{"formula": "ZrO2", "sg": "Pca21", "xc": "SevenNet-0 (machine-learned potential)", "heat of formation [eV/atom]": -3.4, "experiment": "ZrO2 (phase not stated): formation enthalpy -258.2 kcal/mol (298 K)"}
{"formula": "ordered Sc0.8Al0.2N", "sg": "R-3m", "xc": "SevenNet-0+D3(BJ) (machine-learned potential)", "heat of formation [eV/atom]": -1.9}
{"formula": "GaBN2", "sg": "P3m1", "xc": "PET-OMAD-S (machine-learned potential)", "heat of formation [eV/atom]": -0.6}
{"formula": "zinc tin trioxide (ZnSnO3)", "sg": "C2/m", "xc": "SevenNet-l3i5 (machine-learned potential)", "heat of formation [eV/atom]": -1.5}
{"formula": "Zn6SeSTe4", "sg": "P3", "xc": "LDA", "heat of formation [eV/atom]": -0.5}
{"formula": "AlB2N2P", "sg": "P3m1", "xc": "rev-vdW-DF2", "heat of formation [eV/atom]": -0.7}
{"formula": "LiNiZn2", "sg": "Fm-3m", "xc": "r2SCAN", "remark": "doubtful: it includes the strain energy of another functional's geometry", "heat of formation [eV/atom]": -0.2}
{"formula": "Mg2PbGeO4", "sg": "Cm", "xc": "rev-vdW-DF2", "heat of formation [eV/atom]": -2.0}
{"formula": "InGaO3", "sg": "C2/m", "xc": "r2SCAN", "heat of formation [eV/atom]": -1.9}
{"formula": "β-tin(II) selenide", "sg": "Cmcm", "xc": "LDA", "heat of formation [eV/atom]": -0.4, "experiment": "formation enthalpy -94.5 kJ/mol (β, 298 K)"}
{"formula": "ordered CsPbBr1.5I1.5", "sg": "Pmmm", "xc": "PET-OMat-S (machine-learned potential)", "heat of formation [eV/atom]": -1.3}
{"formula": "Sn2GeSiO8", "sg": "C2/m", "xc": "r2SCAN", "heat of formation [eV/atom]": -2.0}
{"formula": "ordered AlSb0.25As0.75", "sg": "P-43m", "xc": "PET-OMat-S+D3(BJ) (machine-learned potential)", "heat of formation [eV/atom]": -0.3}
{"formula": "ordered Al0.6Ga0.4P0.2As0.8", "sg": "R3m", "xc": "PBE+D3(BJ)", "heat of formation [eV/atom]": -0.4}
{"formula": "iron monosilicide (FeSi)", "sg": "P6/mmm", "xc": "PBEsol", "heat of formation [eV/atom]": -0.4, "experiment": "FeSi (P213): formation enthalpy -76.9 kJ/mol (298 K)"}
{"formula": "ZrSiC2", "sg": "R3m", "xc": "SevenNet-l3i5 (machine-learned potential)", "heat of formation [eV/atom]": 0.1}